Simulation summary

diamond-cubic germanium [Fd-3m], Mn_i center, at the measured lattice, charge +2, spin 5/2, about Td symmetry, nucleus: Mn with 10 Ge at 2.57 to 2.88 Å, part of the defect and with the most spin | r2SCAN on HSE06 geometries (remark: not checked against measurements) | manganese-55 quadrupolar coupling constant 0.00 MHz
clean InP(110), reaction NH3(g) → NH2* + H* (dissociative adsorption; NH2 goes to the In atom and H to the P atom) at two bonded surface atoms (bare In and bare P), 1.47 nm² cell | r2SCAN+rVV10 (remark: its k-points omit Γ, so the gap may be too wide) | vacuum-aligned highest occupied eigenvalue of the initial slab -5.61 eV | slab LUMO energy relative to vacuum before the reaction step -3.66 eV